{"compound": "FrRb2TaTe4", "space_group": "I-42m", "method": "GGA-PBEsol", "volume [Å³/atom]": 43.8}